Calculated properties

compound; space group; case; method; remark; result
atomic phosphorus adsorbed as a layer on Rh(211); -; supercell area of 1.07 nm²; rev-vdW-DF2; the surface itself rearranges; E_f per adsorbate at 16.9 nm⁻² (average, referenced to PH3(g) and H2(g)) -1.24 eV
OH⁻ attack on SiHF2-H in water leading to Si–H cleavage; -; 3 additional explicit water molecules, 1 M etchant, associative pathway, not the lowest path found; DLPNO-CCSD(T)/CBS//B3LYP-D4 plus ωB97M-V/SMD solvation; "this method missed its lab check; rough, as a constrained structure stands in for a saddle"; Gibbs free energy of activation ΔG‡ at 25 °C for the greatest climb from the reactants or any previously reached minimum 93.6 kJ/mol
gaseous GaH3(NH3)⁻; -; doublet, in loosely held pieces, anion of: amminetrihydridogallium; ωB97X-D3(BJ); the ion is at best metastable; "Hirshfeld charge of the gallium atom -0.28 e; Hirshfeld ρs(Ga) 0.84"
amorphous Ga-Zn oxide (Ga:Zn = 2:1); -; O atom (bonded to 1 Ga and 2 Zn at 1.87 to 1.93 Å), defect-free, quenched sample 2; r2SCAN; "such values missed their lab check; a learned potential made the glass"; "¹⁷O quadrupole coupling constant (C_Q) 4.71 MHz; electric field gradient asymmetry parameter 0.70"
gas-phase reaction SiH2Br2 + NH3 → SiHBr2(NH2) + H2; -; -; ωB97M-V//PBE0-D3(BJ); "not checked against measurements; the barrier from the reactants' complex may be much higher"; "enthalpy of activation, ΔH‡, at T = 298 K for a single step, with separated reactants as the zero of enthalpy 144.4 kJ/mol; single-step activation free energy from separated reactants at 298 K and 1 bar 187 kJ/mol; single-step activation free energy from separated reactants at 500 K and 1 bar 216 kJ/mol; single-step activation free energy from separated reactants at 700 K and 1 bar 245 kJ/mol"
Ru3La2Ge5; Ibam; r2SCAN-optimized geometry with lattice parameters c < a < b; r²SCAN with spin–orbit coupling + Boltzmann transport with a constant mean free path; "the same calculation in r2SCAN missed its lab check; so anisotropic that a polycrystal's value can lie far from the mean"; "ordinary RH (B ∥ a, B → 0, 295 K) 5.47 ×10⁻¹⁰ m³/C; ordinary RH (B ∥ b, B → 0, 295 K) 64.5 ×10⁻¹⁰ m³/C; low-field ordinary RH (295 K, H ∥ c) 0.653 ×10⁻¹⁰ m³/C; directionally averaged low-field Hall coefficient R0 at T = 295 K 23.5 ×10⁻¹⁰ m³/C"
loss of F⁻ from CF2Cl2 on gas-phase electron attachment to leave neutral CFCl2; -; -; PBE0-D3(BJ)//ωB97X-D3(BJ); not checked against measurements; thermodynamic threshold (T = 0 K) 1.51 eV
amorphous oxide with a metal composition of In:Ga:Zn = 1:1:4; -; "O atom (neighbours Ga at 1.87 Å (which has 3 O), Zn at 1.98 Å (4 O), In at 2.28 Å (5 O), In at 2.57 Å (6 O); 2.77 Å from the defect) at an O vacancy holding two H (charge 0; as two H on metals; the missing O was bonded to 2 Ga and 1 Zn; nearest metals Zn at 1.9 Å, Ga at 1.9 Å, Ga at 2.1 Å, Ga at 3.0 Å and Ga at 3.1 Å)"; HSE06 on r²SCAN geometries; "such values missed their lab check; a learned potential made the glass; includes a lasting rearrangement of the glass"; "¹⁷O quadrupole coupling constant (C_Q) 2.28 MHz; electric field gradient asymmetry parameter 0.77"
8-formula-unit CaTiO3 perovskite supercell with 6 Y substituted for Ca and 6 Al for Ti; -; single quasi-random supercell, zero stress; LDA; "not checked against measurements; the perovskite cell's tilts and polarity may come from its cation order"; energy of formation from the perovskites, 0.25 CaTiO3 + 0.75 YAlO3 49.1 meV per formula unit
neutral B atom interacting with a neutral K atom in vacuum; -; energy: CM frame, scattering: classical, potential: repulsive part, state: lowest found; scalar-relativistic PBE0; not checked against measurements; "momentum-transport cross section for collisions at 100 eV 2.05 Å²; momentum-transport cross section for collisions at 300 eV 1.04 Å²; momentum-transport cross section for collisions at 1000 eV 0.403 Å²; momentum-transport cross section for collisions at 3000 eV 0.150 Å²"
an isolated pair of neutral H and Zr atoms; -; lowest electronic state found, relative to the separate atoms; scalar-relativistic PBE0; not checked against measurements; "E_int at R = 1.2 Å 1.838 eV; E_int at R = 1.3 Å 0.097 eV; E_int at R = 1.4 Å -1.055 eV; E_int at R = 1.5 Å -1.865 eV"
F_i in bcc Mo at the asymmetric Σ75 GB (3 -4 0)/(2 -11 10), 52.2°; -; site ranked 3 of 129 by stability with a machine-learned interatomic potential (1 = most stable), 0.67 solute atoms/nm²; PBEsol; not checked against measurements; energy change on moving the solute from its most stable site in bulk Mo to this site (negative if bound) -2.75 eV
neutral Si atom interacting with a neutral K atom in vacuum; -; energy: CM frame, scattering: classical, potential: repulsive part, state: lowest found; scalar-relativistic LDA; not checked against measurements; "momentum-transport cross section for collisions at 100 eV 3.35 Å²; momentum-transport cross section for collisions at 300 eV 1.80 Å²; momentum-transport cross section for collisions at 1000 eV 0.776 Å²; momentum-transport cross section for collisions at 3000 eV 0.332 Å²"
dehydrated amorphous SiO2 with strained, exposed Si sites and 1.4 free OH/nm²; -; "C atom (bonded to 2 H, C and N; one of 2 alike) of intact adsorbed SiMe3(NEt2), surface coverage 0.69 nm⁻²"; r²SCAN+rVV10; "one small patch, and a learned potential made the glass; the surface is metastable, as it has a lower form"; "bond length d(C-H) 1.09 angstrom; internuclear distance of the carbon-carbon bond 1.52 angstrom; bond length d(C-N) 1.52 angstrom; z − z(top heavy atom of the adsorbate-free surface) 0.7 angstrom"
otherwise H-passivated Si(001)-2×1 surface; -; reaction Si2H6(g) → SiH3* + SiH3* (dissociative adsorption) at neighbouring atoms of two dimers in one row (bare Si and bare Si), 2.36 nm² supercell; RPBE//r²SCAN+rVV10; r2SCAN+rVV10 missed its lab check on barriers; "activation barrier relative to the adsorbed state 0.30 eV; transition state energy with respect to the isolated reactants 0.54 eV; reverse barrier height Eb,rev 2.62 eV; overall energy barrier (largest rise from any state to a later one) 0.54 eV"
bixbyite In2O3; -; defect pair of carbon substituting for oxygen and an oxygen vacancy defect, lowest-energy structure on the migration pathway; PBEsol; "depends on the cell's size; a rival form or path lies close; not checked against measurements"; Ω_rel at q = 0 8.3 Å^3